Simulation summary

RbAgZrTe3 (space group P21/m) was studied in DFT-r2SCAN, where its ΔE_f equals -0.97 eV per atom.